DFT results

Calculations on V_O-Ag_Zn in wurtzite ZnO (charge +2, spin 1/2, about Cs symmetry, nucleus: Zn with 4 O at 1.96 to 2.01 Å, 3.28 Å from the atom with the most spin, mean of 2 alike) with DD-PBE0 on HSE06 geometries yield a C_Q(⁶⁷Zn) of 7.08 MHz and a site spin magnetisation (Voronoi-cell integration) of 0.001 electrons.
With r2SCAN with a full core hole, we obtain for an O atom (neighbours Ga at 1.85 Å (which has 4 O), Ga at 1.88 Å (5 O), In at 2.21 Å (5 O); 3.9 Å from the defect) at an O vacancy (charge +2; the missing O was bonded to 2 In and 1 Ga; nearest metals In at 2.1 Å, In at 2.7 Å, Ga at 3.0 Å, Ga at 3.0 Å and Ga at 3.2 Å) in In-Ga-O in the amorphous phase (In:Ga at. ratio 1:1) (remark: such values missed their lab check; a learned potential made the glass; includes a lasting rearrangement of the glass) a shift in the O K-edge absorption threshold with respect to the same atom without the defect of 0.12 eV and an O K-edge absorption centroid shift relative to the same atom without the defect of 0.28 eV.
With r²SCAN, we obtain for AlSb (F-43m) at 6.25% Be occupancy of the Al site (1.1×10²¹ Be atoms per cm³) (periodic doping with neutral atoms, cell held at the pristine r2SCAN+rVV10 size and shape) (remark: not checked against measurements) a Δ(E_VBM − E_F) on switching on spin-orbit coupling for the pristine host in the rigid-band approximation (RBA) at the same p-type carrier density of 0.159 eV.
With harmonic transition-state theory on r2SCAN+rVV10//rev-vdW-DF2, we obtain for AlI2* → AlI* + I* on Al/Cu-terminated θ-CuAl2(101) (remark: the same calculation in rev-vdW-DF2 missed its lab check on barriers) a base-10 logarithm of the forward reaction rate constant in s⁻¹ at 200 °C of 10.5, a base-10 logarithm of the forward reaction rate constant in s⁻¹ at 300 °C of 10.9, a base-10 logarithm of the forward reaction rate constant in s⁻¹ at 400 °C of 11.1 and a log10 of the reverse rate constant in s⁻¹ at 300 °C, per site at unit coverages of 7.8.
Calculations on an ordered monolayer of the thiol C6HF5S (R-SH → RS* + H*, R = pentafluorophenyl, H* on a surface anion) on clean rutile SnO2(110) slab (1.86 molecules/nm², 2 per cell) with optB88-vdW on rev-vdW-DF2 geometries (remark: this kind of calculation missed its lab check; sensitive to the slab's thickness; such changes were mostly too negative) yield a work function shift ΔΦ on coating (vacuum-level step, excluding band bending) of -0.73 eV.
Calculations on the reaction Al* + 3 F* + 3 Ga(NMe2)3(g) → Al vacancy + Al(NMe2)3(g) + 3 GaF(NMe2)2(g) at a top Al atom (originally bonded to 5 F) on α-AlF3 (11-20) (A = 1.39 nm² per surface cell) with ωB97M-V//r2SCAN+rVV10 (remark: r2SCAN+rVV10 missed its lab check on which materials etch) yield an overall reaction energy, normalised to the number of atoms removed of 5.04 eV.
With HSE, we obtain for V_O-Ca_Ga in beta-Ga2O3 in C2/m (charge +2, spin 1/2, on the Ga site with 4 O at a mean 1.84 Å and the O site with 3 Ga at a mean 1.91 Å, about C1 symmetry, nucleus: O with 3 Ga at 1.86 to 1.90 Å, 2.89 Å from the atom with the most spin) a local p-channel spin population (PAW-sphere projection) of 0.024 electrons.
Calculations on a Zn atom (bonded to 4 O; 3.40 Å from the defect) at interstitial H (charge -1; as H on metal; nearest metals Zn at 1.7 Å, Ga at 1.7 Å, Ga at 2.7 Å, Zn at 2.8 Å and Zn at 3.1 Å) in Ga-Zn-O in the amorphous phase (Ga:Zn at. ratio 1:2) with r²SCAN (remark: not checked against measurements; a learned potential made the glass; usually not the lowest form at this charge; without the cell's charged background, about 0.2 eV higher per unit of positive charge; with the core hole its sign may differ) yield an initial-state Zn 1s core-level shift (CLS) from the mean Zn binding energy in the defect-free film of -0.31 eV and a defect-induced initial-state shift in the Zn 1s binding energy of the same atom of 0.05 eV.